the reactant complex of the gas-phase protolysis Rh(acac)(cod) + HI → Rh(cod)I + Hacac (singlet; Hacac: acetylacetone (enol), acac: acetylacetonate, cod: 1,5-cyclooctadiene) was studied in ωB97X-D3(BJ), where its length of the Rh–O bond that is cleaved in the reaction equals 2.04 Å, its MBO of the Rh–O bond that breaks in the reaction equals 0.81, its length of the H–I bond that is cleaved in the reaction equals 1.68 Å, its MBO of the H–I bond that breaks in the reaction equals 0.81, its Rh-I internuclear distance for the bond formed in going from reactants to products equals 3.60 Å and its Mayer bond order for the rhodium–iodine bond established in the course of the reaction equals 0.16.

AlHCl2 on Al-terminated θ-CuAl2(001) was studied in optB88-vdW//rev-vdW-DF2 (remark: the same calculation in rev-vdW-DF2 missed its lab check on binding energies), where its adsorption Gibbs free energy ΔG_ads(T, p) at T = 200 °C and p = 10 Pa, harmonic approximation equals -0.48 eV, its adsorption Gibbs free energy ΔG_ads(T, p) at T = 300 °C and p = 10 Pa, harmonic approximation equals -0.22 eV and its adsorption Gibbs free energy ΔG_ads(T, p) at T = 400 °C and p = 10 Pa, harmonic approximation equals 0.03 eV.

An O atom (neighbours Ga at 1.84 Å (which has 4 O), In at 2.08 Å (5 O), In at 2.23 Å (6 O); 3.3 Å from the defect) at an O vacancy holding one H (charge 0; as H on metal; the missing O was bonded to 2 In, 1 Ga and 1 Zn; nearest metals Zn at 1.9 Å, Ga at 2.0 Å, In at 2.1 Å, In at 2.2 Å and Ga at 3.7 Å) in amorphous 3:1:2 indium-gallium-zinc oxide was studied in HSE06 on r2SCAN geometries (remark: a learned potential made the glass; it may ionize in a larger cell; this form is never the stable one in HSE06), where its l = 0 component of the spin population in the atom's PAW augmentation sphere equals 0.006 electrons and its p-projected spin density integrated over the atomic PAW sphere equals 0.028 electrons.

Within DFT (r2SCAN), an O vacancy capturing one H in amorphous In-Ga-O (In:Ga = 2:1) (EF = EC, 17 sampled sites capable of trapping electrons) (remark: a learned potential made the glass; not checked against measurements) is found to have a percentage of sites with q = +1 as the lowest-energy charge state of 100 %.

cyclohexa-1,3-diene on the Rh(111) surface (1.01 nm² cell, chd: 1,3-cyclohexadiene) was studied in rev-vdW-DF2 (remark: not checked against measurements; at best metastable in rev-vdW-DF2; a forced packing, past saturation), where its mean adsorption energy (per adsorbate, negative for favorable adsorption) at a surface density of 5.0 nm⁻² equals -0.12 eV.

Within r2SCAN+rVV10, the reaction Ge-O-H* + HfCl4 → Ge-O-HfCl3* + HCl (next cycle's ligand exchange; following O-H* + GeCl4 → O-GeCl3* + HCl and then O-GeCl3* + H2O → O-GeCl2(OH)* + HCl and then O-GeCl2(OH)* + H2O → O-GeCl(OH)2* + HCl and then O-GeCl(OH)2* + H2O → O-Ge(OH)3* + HCl; the grafted Ge is bonded to one O of the surface) on α-cristobalite SiO2(101) with 4.9 Q3 silanols (single Si-OH) per nm² (1.63 nm² supercell) is found to have a ZPE(TS) − ZPE(adsorbed state) of -0.15 eV, a ZPE contribution to the saddle-point energy relative to the separated reactants of -0.12 eV, a zero-point vibrational energy (ZPVE) correction to the adsorption energy of the reactant before it reacts of 0.02 eV and a ZPE contribution to the overall reaction energy, with reactants and products both at infinite separation of -0.14 eV.

the neon–krypton neutral-atom pair in isolation (μ < 0 if Kr is δ−, lowest-energy electronic solution found) was studied in scalar-relativistic r2SCAN, where its electric dipole moment at an internuclear distance of 0.45 Å equals 2.75 D, its electric dipole moment at an internuclear distance of 0.5 Å equals 3.01 D, its electric dipole moment at an internuclear distance of 0.6 Å equals 2.86 D, its electric dipole moment at an internuclear distance of 0.7 Å equals 1.87 D, its electric dipole moment at an internuclear distance of 0.8 Å equals 0.83 D and its electric dipole moment at an internuclear distance of 0.9 Å equals 0.12 D.

One Ne atom in amorphous phase of Si2N2O (at one cell's bottleneck, in a ring of 5 Si, 4 N and 1 O atoms, centred 2.07 Å from the nearest atom of the undisturbed glass, closest contact Ne to N 2.31 Å, at the transition state) was studied in r2SCAN+rVV10 (remark: a learned potential made the glass), where its harmonic vibrational frequency of the guest's highest mode with the glass atoms frozen equals 420 cm^-1 and its 2nd highest harmonic eigenfrequency of the guest with the glass immobilised equals 290 cm^-1.

Within DFT (r2SCAN), a B_Al center in aluminum nitride (AlN) is found to have a shortest B–N bond length, q = +1 of 1.63 Å and a displacement of B from the lattice site in charge state +1 of 0.09 Å.

a ferroelectric Pca2_1 Hf0.5Zr0.5O2(001) film sandwiched between W(110) electrodes under short-circuit conditions (8 cation planes thick, ordered alloy, bcc W strained to fit the film, abrupt single-domain model, polarization counted from cubic fluorite, polarized from bottom to top, with one O moved from the film's outermost layer into the electrode at the top interface, one per 79 Å², neutral cell) was studied in LDA on r2SCAN+rVV10 geometries (remark: not checked against measurements; an unfinished lab check has two electrodes in the wrong order), where its energy to remove that O from the film and insert it into the electrode equals 2.88 eV.

Within r2SCAN+rVV10, w-AlN:Sc with Sc at 33.3% of cation sites ((0001) film, εxx = εyy = -2%, single SQS cell (Al32Sc16N48)) (remark: not checked against measurements) is found to have an a lattice parameter of 3.196 Å and a c lattice parameter of 5.115 Å.

decomposition of adsorbed Al(C2H5)Cl2 to adsorbed AlCl2 and adsorbed C2H5 on Al/Rh-terminated RhAl(110) was studied in harmonic transition-state theory on RPBE//rev-vdW-DF2, where its log10 of the forward rate constant in s⁻¹ at 200 °C equals 7.8, its log10 of the forward rate constant in s⁻¹ at 300 °C equals 8.5, its log10 of the forward rate constant in s⁻¹ at 400 °C equals 9.0, its log10 of the reverse rate constant in s⁻¹ at 300 °C, per site at unit coverages equals 8.3 and its log₁₀ of the surface reaction probability per collision from the gas phase at 300 °C equals -2.7.

Within B3LYP-D4/C-PCM, the second transition state in the aqueous cleavage of the Si-O bond of Si(C2H5)(OH)2-OSiH3 (a cluster model of a low-k film or a silane's monolayer) by OH⁻ (3 further explicit waters, etchant at 1 mol/L, associative path; at this point: Si-O breaks) is found to have a length of the Si–O bond to the leaving group of 2.246 Å and an imaginary frequency magnitude of 171 cm^-1.

Within RPBE, S substituting for Al at the metastable form of the coincidence interface of Al-terminated θ-CuAl2(001) with N-terminated WC-type TaN(0001) (one solute atom per 1.08 nm², matched at 3:15 surface cells, rotated by 15°, TaN strained by 0.1% and -3.7%) (remark: the same calculation in r2SCAN missed its lab check; an idealized interface, with no sites tried inside the TaN; the clean interface may be only metastable; a lower structure may exist; the fracture surfaces are metastable; the conductor would break within itself first) is found to have a Δ(2γ_int) per solute atom in the Rice-Wang model, solute on the CuAl2 fracture surface (negative = embrittling) of -1.59 eV.

dissociative ionization of gaseous Fe(CO)2(NO) by electron impact to give Fe(CO)2 + NO⁺ + 2 e⁻ was studied in r2SCAN-D4//ωB97X-D3(BJ) (remark: not checked against measurements; the double hybrid and the other functionals disagree), where its thermodynamic threshold (T = 0 K) equals 12.59 eV.

Within one-shot HSE06 on r2SCAN+rVV10 orbitals and geometries, an unsupported 8-cation-layer (101) slab cleaved from ferroelectric o-HfO2 (Pca21) (polar axis: c, biaxial strain: -1.5%, adsorbates: none, face labels: by as-cut polarization) (remark: not checked against measurements; the film left that phase as it relaxed, and what it became depends on the search; the k-mesh can miss a band edge) is found to have an ionisation energy EI on the P+ side of 7.68 eV, an IP (P⁻ surface) of 7.68 eV, an electron affinity (EA) on the face with positive polarisation charge of 2.07 eV, an EA (negative polar face) of 2.07 eV and a calculated electronic band gap (counting any surface states) of 5.61 eV.

H adatom on Mo(110) already carrying 2.7 CH2CHCH2 species/nm² (supercell area of 1.12 nm²) was studied in rev-vdW-DF2, where its shortest H–Mo bond length between adsorbate and surface equals 1.95 Å.

Within harmonic transition-state theory on optB88-vdW//rev-vdW-DF2, the elementary step cyclo[C(CH2CH)CH(O)CHCHCHCH]* → cyclo[C(CHCH)CH(O)CHCHCHCH]* + H* on the Ru(10-11) surface (remark: the same calculation in rev-vdW-DF2 missed its lab check on barriers) is found to have a log10 of the forward rate constant in s⁻¹ at 200 °C of 9.9, a log10 of the forward rate constant in s⁻¹ at 300 °C of 10.5, a log10 of the forward rate constant in s⁻¹ at 400 °C of 10.9 and a log10 of the reverse rate constant in s⁻¹ at 300 °C, per site at unit coverages of 5.1.

Within detailed balance with unit sticking on r2SCAN+rVV10//rev-vdW-DF2, CH3Cl adsorbed on Al/Ir-terminated IrAl(110) (remark: the same calculation in rev-vdW-DF2 missed its lab check on binding energies) is found to have a log10 of the desorption rate constant in s⁻¹ at 200 °C of 9.7, a log10 of the desorption rate constant in s⁻¹ at 300 °C of 10.6 and a log10 of the desorption rate constant in s⁻¹ at 400 °C of 11.2.

aqueous [YCl(H2O)7]²⁺ (dodecahedral, singlet) was studied in ωB97M-V/SMD//B3LYP-D4 with 12 explicit outer waters (remark: a species may have a lower form), where its net IAO charge on the outer-sphere waters equals 0.60 e.

the hydrolysis of the Si-H bond of SiH2(GeH3)-H (SiGe cluster model) in water (pure water, 3 explicit water molecules added, direct reaction, no adduct formed) was studied in r2SCAN-D4/SMD//B3LYP-D4 (remark: this method missed its lab check; the change with temperature is unreliable), where its log10 of the pseudo-first-order Eyring rate constant per bond in s⁻¹ at 80 °C in pure water equals -5.1 and its log10 of the pseudo-first-order Eyring rate constant per bond in s⁻¹ at 160 °C in pure water equals -3.3.

A Zn atom (bonded to 4 O at 1.95 to 2.02 Å) (the higher in coupling of 2 such) in In-Zn-O in the amorphous phase (In:Zn at. ratio 1:3) (quenched sample no. 2, free of defects) was studied in DFT (r2SCAN) (remark: such values missed their lab check; a learned potential made the glass), where its ⁶⁷Zn quadrupolar coupling constant C_Q equals -11.7 MHz and its quadrupolar asymmetry equals 0.73.

Within LAK on r2SCAN geometries, an In atom (bonded to 5 O at 2.06 to 2.31 Å) in In-Ga-O in the amorphous phase (In:Ga at. ratio 1:2) (quenched sample no. 2, free of defects) (remark: such values missed their lab check, which had only other elements; a learned potential made the glass) is found to have a C_Q(¹¹⁵In) of 305 MHz.

An O atom (neighbours Ga at 1.84 Å (which has 4 O), Ga at 1.84 Å (4 O), In at 2.18 Å (5 O)) in amorphous InGaZnO4 of low density (4.75 g/cm³) (defect-free, quenched sample 2, 1 eV broadening, energy scale calibrated to ZnO's measured peak) was studied in LAK with a full core hole on r2SCAN geometries (remark: such values missed their lab check; a learned potential made the glass), where its oxygen K-edge photoabsorption onset (defined by σ reaching 0.25 Mb) equals 532.16 eV, its O K-edge absorption centroid position in the 528–548 eV window equals 538.77 eV and its O K-edge absorption peak energy (single peak) equals 535.8 eV.